Calculated properties

Crystal & Space group & Method & Result \\
\hline
VMn2F6 & P4_2/mnm, tetragonal & r2SCAN+U & average manganese spin moment with its induced spin polarisation included 5 μ_B; average vanadium spin moment with its induced spin polarisation included 3 μ_B \\
Cu4Ca3Ge4 & Immm, orthorhombic & r2SCAN meta-GGA & E_f -0.43 eV atom⁻¹ \\
InPdHf & P-62c, hexagonal & r2SCAN meta-GGA & In quadrupolar coupling constant CQ (absolute value) 123 MHz; highest-frequency In NQR line 19.6 MHz \\
Ba7GaB6O18 & R-3, rhombohedral & r2SCAN meta-GGA & E_f -2.87 eV atom⁻¹ \\
Pd2La6O & P2_1/c, monoclinic & r2SCAN meta-GGA & E_f -1.04 eV atom⁻¹ \\
Au9PtPd2 & P4/mmm, tetragonal & r2SCAN meta-GGA & mean interband ε″ (800–2500 nm) 13 \\
Cu2RbCs2F7 & I4/mmm, tetragonal & r2SCAN+U & average Bader volume of Cs 33.0 Å3; average Bader volume of Rb 21.7 Å3; average Bader volume of Cu 8.9 Å3; average Bader volume of F 13.6 Å3 \\
ErIrSn & P-62m & r2SCAN meta-GGA & shear elastic modulus 47.4 GPa; Young's modulus 127 GPa; Poisson's ratio 0.34; ρ_calc 12.9 g/cc; bulk modulus (K) 132 GPa; AU 1.0 \\
CrTlO4 & Pnma, orthorhombic & HSE06 hybrid DFT & calculated Eg (direct) 3.12 eV; calculated band gap in the presence of spin-orbit coupling 3.04 eV; calculated spin-orbit-corrected direct band-gap energy 3.12 eV \\
Ni4HfSc & F-43m, cubic & r2SCAN meta-GGA & Im ε_inter at ħω = 3 eV 13; Im ε_inter at ħω = 5 eV 7.3 \\
Al2Ag2Ba & P4/nmm, tetragonal & r2SCAN meta-GGA & E_f -0.21 eV atom⁻¹ \\
C32H22F2N6NiS4 & P-1 & r2SCAN+rVV10 & Ni-site Vzz -15.1 ×10²¹ V/m²; η of the EFG at Ni 0.15; Ni quadrupolar coupling constant CQ (absolute value) 59.2 MHz; highest-frequency Ni NQR line 29.7 MHz; F-site Vzz 27.4 ×10²¹ V/m²; η of the EFG at F 0.20 \\
La2CaSbN & P4/mmm, tetragonal & r2SCAN+rVV10 & nearest-neighbour bond length d(Ca–N) 2.44 Å; nearest-neighbour bond length d(La–N) 2.52 Å; nearest-neighbour bond length d(La–Sb) 3.51 Å \\
GaCu2SmSr2O7 & Ima2, orthorhombic & r2SCAN meta-GGA & average electron effective mass 1.00 m0 \\
RhZnCuO4 & Imma, orthorhombic & r2SCAN+U & electronic density of states at the Fermi level N(EF) 0.29 per eV per atom \\
InPd4Sc2Y & R-3m, rhombohedral & r2SCAN meta-GGA & bulk modulus 115 GPa \\